Computed values

At the DFT-HSE06 level, triclinic W2Ca2SrBa3O12 (P1) shows a calculated E_gap of 4.4 eV.
According to r2SCAN+rVV10, tetragonal intermetallic Ta7Mo (P4/mmm) has a bulk modulus B0 of 214 GPa.
According to DFT-r2SCAN, hexagonal Zr3C2Bi (P6_3/mmc) has a ΔEf of -0.9 eV/atom.
At the r2SCANh, of the electrons alone, at long wavelengths level, tetragonal lead tellurite shows a birefringence of 0.042 and an index of refraction (n) of 2.158. Measurements on PbTeO3 (plumbotellurite, α, orthorhombic) find a refractive index of 2.23 (at 589 nm).
At the DFT-HSE06 level, orthorhombic CrY2SbO7 (Imma) shows a calculated E_gap of 3.5 eV.
At the DFT-r2SCAN level, the (11-2) surface of HfNb5C4 (C2/m) shows a specific surface energy of 2.1 J m-2.
At the r2SCAN+rVV10 level, the orthorhombic intermetallic Mn2Pd5Sn (001) surface (Pbam) shows a specific surface energy of 1.8 J m-2.
At the revTPSS level, tetragonal intermetallic Sc4CoNi2 (I4/mmm) shows a mean atomic volume of 17 Å³/atom.